First-principles data

We ran rev-vdW-DF2//r2SCAN+rVV10 on the reaction [C6H6N]* + MoCl5 → Cl* + [C6H6N]MoCl4* at a full inhibitor layer of aniline (bound by aniline → C6H6N* + ½ H2; 3.7 per nm²) on bare Cu(110) slab (1.08 nm² cell) (remark: not checked against measurements) and found that its reaction energy (from the separated reactants to the adsorbed products) is -0.93 eV.
When the reaction C4H10O3P* + H2 → BuPO3H2 + H* at a full inhibitor layer of butylphosphonic acid (bound by BuPO3H2 → PC4H10O3* + ½ H2; 5.6 per nm²) on clean (100) surface of TiN (1.78 nm² cell) is calculated with RPBE//r2SCAN+rVV10 (remark: r2SCAN+rVV10 missed its lab check on layers' densities and losses; a higher saddle may lie on the way), the transition-state energy (relative to the separated reactants) is 2.85 eV and the largest barrier from a minimum on the path itself is 1.25 eV.